Computed values

Ge-terminated Si(001)-(2×1), clean apart from the reaction site, with Ge as the top atomic layer, reaction SiH3* → SiH2* + H* (decomposition of an adsorbed fragment; the group's H moves to a surface Ge atom that is three or more bonds from its site, and its Si atom bonds to a surface Ge atom that is two bonds from its site) at the two atoms of one dimer (Ge-SiH3 and Ge-H), A = 2.36 nm² per surface cell / r2SCAN+rVV10 (remark: a state with two lone dangling bonds may have a lower, spin-polarized form) / d(H-Ge) of the new bond, product 1.54 Å / d(Si-Ge) of the new bond, product 2.45 Å
otherwise clean Ge(001)-2×1, reaction SiH3* → SiH2* + H* (decomposition of an adsorbed fragment; the group's H moves to a surface Ge atom that is bonded to its site, and its Si atom bonds to a surface Ge atom that is bonded to its site) at neighbouring atoms of two dimers in one row (Ge-SiH3 and Ge-H), 2.56 nm² cell / r2SCAN+rVV10 (remark: a state with two lone dangling bonds may have a lower, spin-polarized form) / d(H-Ge) of the new bond, product 1.55 Å / d(Si-Ge) of the new bond, product 2.39 Å